Calculated properties

crystal, symmetry, theory, real dielectric function ε_1(633 nm), imaginary relative permittivity (2nk) at 633 nm
Sr2NiPd4Ga3, P-4m2, DFT (r2SCAN), -10, 14
monoclinic Pd2Cu2Au, "C2/m, monoclinic", DFT (r2SCAN), -8.5, 17
orthorhombic TiV2Si6, "C222, orthorhombic", DFT (r2SCAN), 14, 24
monoclinic Sc4Ga5Si2, "P2/m, monoclinic", DFT (r2SCAN), 2.1, 21
Pd6Sn2Ge, P-62m, DFT (r2SCAN), 3.0, 27
rhombohedral Hf4C2Bi, "R-3m, rhombohedral", DFT (r2SCAN), -4.8, 13
tetragonal Ru4AlGe3, "P4/mmm, tetragonal", DFT (r2SCAN), 6.7, 13
tetragonal HfNbIn2, "P4/mmm, tetragonal", DFT (r2SCAN), 0.85, 17
La4Zn, I4/mmm, DFT (r2SCAN), -6.6, 23
spinel CuV2S4, -, DFT (r2SCAN), 8.9, 6.3
hexagonal Hf6PtBi2, "P-62m, hexagonal", DFT (r2SCAN), -0.24, 23
tetragonal MoNi9Ge2, "P4/mmm, tetragonal", DFT (r2SCAN), -8.1, 29
monoclinic Cu2SeS3, "Pm, monoclinic", DFT (r2SCAN), -0.09, 2.1
monoclinic AuSc4SeS2, "P2/m, monoclinic", DFT (r2SCAN), -3.5, 14
monoclinic Zn3Ga2Sn, "C2/m, monoclinic", DFT (r2SCAN), -32, 28
tetragonal CaIrPtAl2, "P4/nmm, tetragonal", DFT (r2SCAN), -7.0, 23
monoclinic Pd2AuTe4, "C2/m, monoclinic", r2SCAN+rVV10, -14, 16
triclinic Mg2In5Ga2, "P-1, triclinic", DFT (r2SCAN), -33, 22
TiTaN, P3m1, DFT (r2SCAN), 4.7, 21
orthorhombic ThHf2N4, "Cmcm, orthorhombic", DFT (r2SCAN), 10, 2.7
trigonal Sb2Br9, "P-3m1, trigonal", r2SCAN+rVV10, 2.3, 2.2
monoclinic Y6Si2AsTe3, "C2/m, monoclinic", r2SCAN+rVV10, 6.9, 9.9
α-Sn, "Fd-3m, cubic", DFT (r2SCAN), 9.3, 14
Y4Ir3Au, P4/mmm, DFT (r2SCAN), -5.1, 9.6